- monoclinic Hf2TaSn2Se10 [C2/m, #12]: r2SCAN+D3(BJ) ΔH_f -0.9 eV atom⁻¹
- orthorhombic PbGe2Se3 [Cmcm, #63]: PET-OMat-S (machine-learned potential) volume per atom 25 Å³/atom
- trigonal Zr2Ni3CuGa2 [P3m1, #156], (11-20) facet, 6.1 Å slab: r²SCAN D(E) averaged from about 0.2 eV below to about 0.2 eV above E_F 0.818 states/eV per atom
- orthorhombic gadolinium orthoaluminate (GdAlO3) [Imma, #74], v_Gd^{0} defect, 40-site supercell: GGA-PBEsol total spin moment m_s of the cell 46 Bohr magnetons, maximum spin magnetic moment on a single atom 6.855 Bohr magnetons
- tetragonal TaCu2Al [P4mm, #99]: GGA-PBEsol incompressibility 166 GPa
- orthorhombic IrCoZn6 [Pmm2, #25]: v2-sregTM D(E) averaged from about 0.4 eV below to about 0.4 eV above E_F 0.436 states/eV per atom
- monoclinic indium sulphide (In2S3) [P21/m, #11], (010) facet, 13.6 Å slab: HSE (remark: doubtful: it includes the strain energy of another functional's geometry) γ_surf 0.3 J m-2
- rhombohedral Rb4ZnP2 [R-3m, #166]: WC (remark: doubtful: it includes the strain energy of another functional's geometry) ΔH_f -0.4 eV atom⁻¹
- rhombohedral Ru3Rh3Co [R3m, #160], (11-20) facet, 6.6 Å slab: SOGGA D(E) averaged from about 0.2 eV below to about 0.2 eV above E_F 1.395 states/eV per atom, spin polarization near the Fermi level -5.87 %, maximum spin magnetic moment on a single atom 1.949 Bohr magnetons
- orthorhombic ZrIrGa2 [Cmcm, #63]: HSE calculated bandgap energy 0.0 eV
- tetragonal Y8Ti [I4/mmm, #139], (101) facet, 8.8 Å slab: r²SCAN E_vac − E_F 2.8 eV
- monoclinic WMo3ReS10 [Cm, #8], freestanding sheet, 1-layer-thick film: r2SCAN+D3(BJ) D(E) averaged from about 0.2 eV below to about 0.2 eV above E_F 0.247 states/eV per atom
- hexagonal Hf4C3Ge [P63/mmc, #194], v_Hf^{0} defect (3-fold site), 48-site supercell: r²SCAN mean radial shift ⟨Δr⟩ of the defect's first neighbours (negative if inward) 0.161 angstrom, max. displacement of host atoms 0.167 angstrom
- monoclinic Mg8In3 [C2/m, #12], (110) facet, 8.1 Å slab: mBEEF (remark: doubtful: it includes the strain energy of another functional's geometry) γ_surf 0.8 J m-2
- orthorhombic NbPd2 [Immm, #71], W_Nb defect, doped with 11.1% tungsten: r²SCAN cell length a 2.821 angstrom, unit-cell parameter b 3.929 angstrom, c-axis length 8.386 angstrom, average distance from the dopant site to its 12 nearest neighbors 2.779 angstrom, ΔV/V (per-atom volumes) -0.568 %
- tetragonal VNi2Ru2Si3 [P-4m2, #115]: PET-OMat-S (machine-learned potential) (remark: doubtful: the cell and its end members may not have kept one structure) enthalpy of mixing ΔH_mix from the P4/mmm end members VRu4Si3 and VNi4Si3 53.80 meV per atom